Q: What does DFT (r2SCAN) give for CrTaW4 in P4/mmm?
A: The free-carrier plasma frequency is 6.37 eV, the √⟨v_F²⟩ is 7.69 ×10⁵ m/s, the product of resistivity and mean free path is 9.80 ×10⁻¹⁶ Ω m², the lowest free-carrier plasma energy is 5.94 eV, the maximum Drude plasma frequency is 6.58 eV and the ρλ along the most favorable axis is 9.27 ×10⁻¹⁶ Ω m².

Q: What does DFT (r2SCAN) give for Mg2HfTa3N6 in C2/m?
A: The free-carrier plasma frequency is 3.81 eV, the √⟨v_F²⟩ is 4.74 ×10⁵ m/s, the product of resistivity and mean free path is 17.6 ×10⁻¹⁶ Ω m², the lowest free-carrier plasma energy is 2.64 eV, the maximum Drude plasma frequency is 4.67 eV and the ρλ along the most favorable axis is 12.4 ×10⁻¹⁶ Ω m².

Q: What does DFT (r2SCAN) give for Ba8AgAu2P in P2/m?
A: The free-carrier plasma frequency is 1.40 eV, the √⟨v_F²⟩ is 2.39 ×10⁵ m/s, the product of resistivity and mean free path is 63.6 ×10⁻¹⁶ Ω m², the lowest free-carrier plasma energy is 1.19 eV, the maximum Drude plasma frequency is 1.61 eV and the ρλ along the most favorable axis is 49.1 ×10⁻¹⁶ Ω m².

Q: What does r2SCAN+rVV10 give for InLa2Se5Zn in Cmc21?
A: The free-carrier plasma frequency is 1.85 eV, the √⟨v_F²⟩ is 2.98 ×10⁵ m/s, the product of resistivity and mean free path is 45.3 ×10⁻¹⁶ Ω m², the lowest free-carrier plasma energy is 1.65 eV, the maximum Drude plasma frequency is 2.11 eV and the ρλ along the most favorable axis is 37.0 ×10⁻¹⁶ Ω m².

Task: estimate the DFT (r2SCAN) result for Au3GaTh2 in Pmm2.
Answer: free-carrier plasma frequency 3.42 eV, √⟨v_F²⟩ 4.18 ×10⁵ m/s, product of resistivity and mean free path 19.2 ×10⁻¹⁶ Ω m², lowest free-carrier plasma energy 2.65 eV, maximum Drude plasma frequency 4.51 eV and ρλ along the most favorable axis 12.1 ×10⁻¹⁶ Ω m²

Q: What does DFT (r2SCAN) give for Ag3Cd2Sr in P6/mmm?
A: The free-carrier plasma frequency is 6.17 eV, the √⟨v_F²⟩ is 10.1 ×10⁵ m/s, the product of resistivity and mean free path is 13.7 ×10⁻¹⁶ Ω m², the lowest free-carrier plasma energy is 5.34 eV, the maximum Drude plasma frequency is 7.58 eV and the ρλ along the most favorable axis is 9.42 ×10⁻¹⁶ Ω m².

Task: estimate the DFT (r2SCAN) result for CrNi6Pt2 in C2/m.
Answer: free-carrier plasma frequency 3.70 eV, √⟨v_F²⟩ 2.65 ×10⁵ m/s, product of resistivity and mean free path 11.0 ×10⁻¹⁶ Ω m², lowest free-carrier plasma energy 2.92 eV, maximum Drude plasma frequency 4.11 eV and ρλ along the most favorable axis 8.76 ×10⁻¹⁶ Ω m²

Task: estimate the DFT (r2SCAN) result for Co10LaZr in Pmmm.
Answer: free-carrier plasma frequency 3.23 eV, √⟨v_F²⟩ 2.84 ×10⁵ m/s, product of resistivity and mean free path 17.7 ×10⁻¹⁶ Ω m², lowest free-carrier plasma energy 2.68 eV, maximum Drude plasma frequency 3.97 eV and ρλ along the most favorable axis 12.8 ×10⁻¹⁶ Ω m²

Task: estimate the DFT (r2SCAN) result for Er5In4Ni2 in Pbam.
Answer: free-carrier plasma frequency 3.01 eV, √⟨v_F²⟩ 3.61 ×10⁵ m/s, product of resistivity and mean free path 21.8 ×10⁻¹⁶ Ω m², lowest free-carrier plasma energy 1.75 eV, maximum Drude plasma frequency 4.23 eV and ρλ along the most favorable axis 12.6 ×10⁻¹⁶ Ω m²

Task: estimate the DFT (r2SCAN) result for MgNi2Ta in P4/mmm.
Answer: free-carrier plasma frequency 5.28 eV, √⟨v_F²⟩ 4.79 ×10⁵ m/s, product of resistivity and mean free path 8.88 ×10⁻¹⁶ Ω m², lowest free-carrier plasma energy 4.42 eV, maximum Drude plasma frequency 5.66 eV and ρλ along the most favorable axis 7.36 ×10⁻¹⁶ Ω m²

Task: estimate the DFT (r2SCAN) result for CuHfSi4Zr in Cmcm.
Answer: free-carrier plasma frequency 3.42 eV, √⟨v_F²⟩ 5.36 ×10⁵ m/s, product of resistivity and mean free path 24.3 ×10⁻¹⁶ Ω m², lowest free-carrier plasma energy 2.02 eV, maximum Drude plasma frequency 4.12 eV and ρλ along the most favorable axis 17.1 ×10⁻¹⁶ Ω m²

Q: What does DFT (r2SCAN) give for Ga3IrNi2Ti3 in P-62m?
A: The free-carrier plasma frequency is 2.33 eV, the √⟨v_F²⟩ is 2.79 ×10⁵ m/s, the product of resistivity and mean free path is 26.8 ×10⁻¹⁶ Ω m², the lowest free-carrier plasma energy is 1.31 eV, the maximum Drude plasma frequency is 3.60 eV and the ρλ along the most favorable axis is 11.4 ×10⁻¹⁶ Ω m².

Q: What does DFT (r2SCAN) give for La6In2O in Fm-3m?
A: The free-carrier plasma frequency is 2.45 eV, the √⟨v_F²⟩ is 3.05 ×10⁵ m/s and the product of resistivity and mean free path is 27.3 ×10⁻¹⁶ Ω m².

Q: What does DFT (r2SCAN) give for CuRuZn6 in Cmmm?
A: The free-carrier plasma frequency is 4.56 eV, the √⟨v_F²⟩ is 5.27 ×10⁵ m/s, the product of resistivity and mean free path is 13.6 ×10⁻¹⁶ Ω m², the lowest free-carrier plasma energy is 3.90 eV, the maximum Drude plasma frequency is 4.90 eV and the ρλ along the most favorable axis is 12.1 ×10⁻¹⁶ Ω m².

Q: What does DFT (r2SCAN) give for CuHfMnS4 in Imma?
A: The free-carrier plasma frequency is 0.46 eV, the √⟨v_F²⟩ is 1.56 ×10⁵ m/s, the product of resistivity and mean free path is 412 ×10⁻¹⁶ Ω m², the lowest free-carrier plasma energy is 0.29 eV, the maximum Drude plasma frequency is 0.62 eV and the ρλ along the most favorable axis is 241 ×10⁻¹⁶ Ω m².

Q: What does DFT (r2SCAN) give for Ca3NiAl3Si2 in P-62m?
A: The free-carrier plasma frequency is 3.32 eV, the √⟨v_F²⟩ is 4.85 ×10⁵ m/s, the product of resistivity and mean free path is 24.4 ×10⁻¹⁶ Ω m², the lowest free-carrier plasma energy is 2.72 eV, the maximum Drude plasma frequency is 3.58 eV and the ρλ along the most favorable axis is 22.5 ×10⁻¹⁶ Ω m².